First-principles data

Tricarbonyl(trimethylenemethane)ruthenium adsorbed on a full inhibitor layer of benzotriazole (bound by benzotriazole + OH* → C6H4N3* + H2O; 2.1 per nm²) on a-SiO₂ with an OH site density of 4.1 sites/nm² (1.45 nm² supercell) was studied in transition-state theory on ωB97M-V//r2SCAN+rVV10 (remark: not checked against measurements; one patch of a glass that a learned potential made; the slab has a lower form; with estimated vibrations), where its Arrhenius E_des for intact molecular desorption at 250 °C equals 0.76 eV, its log10 of the molecular desorption rate constant in s⁻¹ at 150 °C equals 8.5, its log10 of the molecular desorption rate constant in s⁻¹ at 250 °C equals 10.2 and its log10 of the molecular desorption rate constant in s⁻¹ at 350 °C equals 11.4.

Within HSE06 on r2SCAN geometries, an O atom (bonded to 2 In, 1 Ga and 1 Zn; 3.32 Å from the defect) at an O vacancy (charge 0; the missing O was bonded to 2 Ga and 1 Zn; nearest metals Ga at 1.3 Å, Zn at 1.9 Å, Ga at 2.5 Å, Ga at 3.1 Å and Zn at 3.4 Å) in amorphous InGaZnO4 (remark: such values missed their lab check; a learned potential made the glass) is found to have a ¹⁷O quadrupole coupling C_Q (eQV_zz/h) of 2.61 MHz.

Within hybrid DFT (HSE06), interstitial Ir in monoclinic HfO2 (P21/c) (net spin 1 μB at charge +2 and 0 μB at charge +1) (remark: the host also self-traps holes; such values missed their lab check) is found to have an emission bandwidth at 0 K for hole capture by a center of charge +1 of 0.47 eV.

Within r2SCAN+rVV10, a surface Ru atom (bonded to 6 Al and 4 Ru, and to 2 O of the adsorbate; 0.1 Å above the adsorbate-free surface's top heavy atom) beside reacted O3 (split into 3 × O (on Al and Ru)) on bare RuAl (110) substrate (at a coverage of 1.00/nm²) (remark: other products may be lower) is found to have a shortest Ru–Al bond length of 2.53 Å, a maximum Ru–Al bond length of 2.87 Å, a smallest bond length d(Ru–Ru) of 2.88 Å, a max. Ru-Ru bond distance of 3.03 Å, a shortest Ru–O bond length to the adsorbate of 2.04 Å and a largest Ru(surface)–O(adsorbate) bond distance of 2.05 Å.

Within RPBE//rev-vdW-DF2, the step from cyclo[C(C)CHCHC(CC)CHCH]* and O* (initial state) to cyclo[C(C)CCHC(CC)CHCH]* and OH* (final state) on the Ru(0001) facet (remark: not checked against measurements) is found to have a ΔE_rxn (species adsorbed separately) of 1.16 eV.

Tricarbonyl(trimethylenemethane)ruthenium adsorbed on a full inhibitor layer of acetylacetone (enol) (bound by Hacac → C5H7O2* + ½ H2; 2.4 per nm²), less one molecule per cell, on Pt(111) (clean surface) (1.67 nm² supercell) was studied in transition-state theory on r2SCAN+rVV10 (remark: not checked against measurements; with estimated vibrations), where its Arrhenius E_des for intact molecular desorption at 250 °C equals 2.78 eV, its log10 of the attempt frequency for molecular desorption in s⁻¹ at 250 °C equals 18.9, its log10 of the molecular desorption rate constant in s⁻¹ at 150 °C equals -14.2, its log10 of the molecular desorption rate constant in s⁻¹ at 250 °C equals -7.9 and its log10 of the molecular desorption rate constant in s⁻¹ at 350 °C equals -3.6.

Within r2SCAN+rVV10, the band of the symmetric B-H stretch of BH2 bonded to two Ge (one mode per cell) at the reacting site after the step BH3(g) + H* → BH2* + H2(g) (at a surface Ge atom next to Ge) on hydrogen-terminated Si(001) 2×1 surface (cell area 2.4 nm²) (remark: the product may have lower forms) is found to have an average length of the bonds undergoing the stretching vibration of 1.200 Å and a Cartesian harmonic force constant k coupling the two atoms along their bond of 20.9 eV/Å².

P on Al's site in α-Al2O3 (R-3c) was studied in hybrid DFT (HSE06) (remark: the host's gap may be too narrow), where its (0/2+) level relative to the valence band maximum equals 4.73 eV, its (0/2+) level's depth below the conduction band minimum equals 3.38 eV, its (4−/2−) level relative to the valence band maximum equals 7.17 eV and its (4−/2−) level's depth below the conduction band minimum equals 0.94 eV.